Calculated properties

Compound	Space group	Functional	Result
SrY2PtO6	P21/c	r²SCAN with spin–orbit coupling	valence spin splitting 0.00 meV; valence spin splitting coefficient α 0.00 eV Å; conduction spin splitting 0.00 meV; conduction spin splitting coefficient α 0.00 eV Å
Rh2TeSeBr2	Cm	r²SCAN with spin–orbit coupling	valence spin splitting 32 meV; conduction spin splitting 4 meV; conduction spin splitting coefficient α 0.27 eV Å